Calculations on Cr5Se8(10-1) [#12] with r²SCAN yield a surface energy of 0.39 J/m².
Calculations on KSbO3 [#148] with Meep, on r2SCAN with the gap of HSE06 yield an efficiency of a flat lens's zone at 365 nm of 35.1 %.
With perturbation theory (r2SCAN), we obtain for CsInI2 [#166] (temperature: 600, bands: hse06, carriers: electrons, doping: 19) an electronic permittivity, as AMSET was given it of 3.9.
With r²SCAN, we obtain for hcp Dy [#194] (remark: 4f moments left out; the magnetic order is undecided) a net magnetic moment of 0.60 μB per atom. Measurements on Dy (P63/mmc) find a saturation moment per atom of 10 μB.
With HSE06, we obtain for GdMgGaO4 [#62] a computed band gap of 5.33 eV.
With r2SCANh, we obtain for SrMg2Ga2N4 [#8] a computed least direct gap of 3.03 eV, a computed band gap with spin-orbit coupling of 3.03 eV, a density of 4.80 g/cm³ and an energy above competing phases of -28 meV/atom. As measured, SrMg2Ga2N4 (tetragonal, I4/m) has a density of 4.77 g/cm³ (173 K, calculated from X-ray cell).
Calculations on LiNbO2 [#194] with HSE06 yield a computed band gap of 2.44 eV.
Calculations on BaSr2O3 [#164] with r2SCAN0, of the electrons alone, at long wavelengths yield a birefringence of 0.001 and a refractive index of 1.831.
Calculations on Pr3Rh7Pd2 [#166] with r²SCAN yield a bulk modulus of 161 GPa.
With HSE06, we obtain for ordered Mg0.5Cd0.5O [#166] a birefringence at 193 nm on HSE06's bands of 0.106 and a refractive index at 193 nm on HSE06's bands of 2.10.
With DD-RSH-CAM with spin-orbit coupling, we obtain for ordered In1.5Al0.5O3 [#148] a computed excess of the least direct gap over the band gap by DD-RSH-CAM of 0.16 eV.
With r²SCAN, we obtain for MgHgZn2Se4 [#121] an electronic permittivity by r2SCAN of 6.52.
With r2SCAN+U, we obtain for the (111) surface of NaNiB3O7 [Cmme] (no spin) (remark: may be polar) a surface energy of 1.30 J/m².
Calculations on Cu2GaAlSe4 [I-4] with strained cells' stresses (r2SCAN+rVV10) yield a longitudinal modulus, as AMSET was given it of 117 GPa.
Calculations on SrMg2Pd [#63] with r²SCAN yield a root-mean-square Fermi velocity of 5.61 10⁵ m/s, a plasma frequency along a of 4.26 eV, a plasma frequency along b of 3.17 eV and a plasma frequency along c of 5.50 eV.
Calculations on Ag2GaBSe4 [I-4] with HSE06 yield a formation energy of -0.37 eV per atom.
Calculations on Ca3Zn4Ge4 [#71] with r²SCAN yield a volume of 19.5 Å³ per atom.
With the bands' velocities (r2SCAN, with PBEsol's spin-orbit correction), we obtain for Hf6C [#164] (spin-orbit: if heavy) a plasma energy in r2SCAN, with any correction for spin-orbit coupling of 3.29 eV.
Calculations on the (111) surface of fluorite-type SrCl2 [Fm-3m] with r2SCAN+rVV10 yield an ionization potential of 7.58 eV.
Calculations on Mg2GeSiN4 [#31] with r2SCAN, without spin-orbit coupling, over all directions yield a mean electron effective mass of 0.31 electron masses.
Calculations on NdGaO3 [Pnma] (gap: HSE06, wavelength: 589, thickness: 500) with r2SCAN with independent particles and HSE06's gap, where absorption reaches 1 per μm (remark: by direct transitions alone, 0.11 eV above the indirect gap) yield a photon energy at which absorption reaches 1 per μm of 5.71 eV.
With r2SCANh, we obtain for MgSiAsP [#24] a formation energy of -0.48 eV per atom.
Calculations on RbSn [#142] (temperature: 600, doping: 19) with r2SCAN with spin-orbit coupling yield a conductivity mass with 10¹⁹ electrons per cm³ at 600 K of 0.81 mₑ, a peak power factor with electrons at 600 K for 10 fs of 24.4 μW/(cm K²), a peak power factor with electrons at 600 K for 10 fs along the best axis of 31.9 μW/(cm K²), a conductivity mass with 10¹⁹ holes per cm³ at 600 K of 1.55 mₑ, a peak power factor with holes at 600 K for 10 fs of 5.2 μW/(cm K²) and a peak power factor with holes at 600 K for 10 fs along the best axis of 5.7 μW/(cm K²).
Calculations on CaMg2Bi2 [#164] with HSE06 yield a computed band gap of 1.06 eV.
Calculations on CuIn2PSe2 [#119] (temperature: 300) with HSE06 yield a lattice thermal conductivity in its best direction at 300 K by the Boltzmann equation in HSE06 of 8.73 W/(m K), a mean lattice thermal conductivity with one isotope of each element at 300 K by the Boltzmann equation in HSE06 of 7.90 W/(m K), a share of the heat-carrying phonons' scattering that is by four-phonon collisions at 300 K by the Boltzmann equation in HSE06 of 18.9 %, a free path beyond which half of the heat is carried at 300 K by the Boltzmann equation in HSE06 of 277.8 nm, a lattice thermal conductivity along a at 300 K by the Boltzmann equation in HSE06 of 8.73 W/(m K) and a lattice thermal conductivity along b at 300 K by the Boltzmann equation in HSE06 of 8.73 W/(m K).
Calculations on Mg3In2Se6 [#166] (temperature: 600, bands: hse06, carriers: electrons, doping: 19) with AMSET without the carriers' screening of phonons (r2SCAN's bands fitted to HSE06's, with spin-orbit coupling) yield a mobility of electrons at 600 K by AMSET of 57 cm²/(V s), a mobility of electrons at 600 K by AMSET along the second-best axis of 65 cm²/(V s), a share of polar phonons in the pure crystal's scattering of electrons at 600 K of 98 %, a rate at which polar phonons scatter electrons in the pure crystal at 600 K of 154.8 per ps, a mobility with 10¹⁹ electrons per cm³ at 600 K by AMSET of 47 cm²/(V s) and a conductivity with 10¹⁹ electrons per cm³ at 600 K by AMSET of 75 S/cm.
With HSE06, we obtain for RuSi2 [#64] a lattice thermal conductivity in its best direction at 300 K by the Boltzmann equation in HSE06 of 23.77 W/(m K).
With r2SCAN, quasi-harmonic to first order, we obtain for 3C-GeC a mean linear thermal expansion at 300 K by r2SCAN of 3.6 10⁻⁶/K, a mean linear thermal expansion from 300 to 1000 K by r2SCAN of 5.2 10⁻⁶/K, a mean Grüneisen parameter at 300 K by r2SCAN of 0.871 and a thermal pressure coefficient at 300 K by r2SCAN of 1.97 MPa/K.
With r2SCAN, averaged at 300 K, over all directions, we obtain for Ti3O3N2 [#63] a mean hole mass of 0.96 mₑ.
With G₀W₀@r2SCAN, we obtain for MgHg2Se3 [#44] (start: r²SCAN) a least direct gap by G0W0 from r2SCAN of 1.09 eV and an excess of the least direct gap over the band gap by G0W0 from r2SCAN of 0.00 eV.
With r2SCAN+rVV10, we obtain for SbSe2 [#12] a shear modulus of 14 GPa and a Young's modulus of 35 GPa.
Calculations on Tc8Rh [#139] with r²SCAN yield a volume of 14.2 Å³ per atom.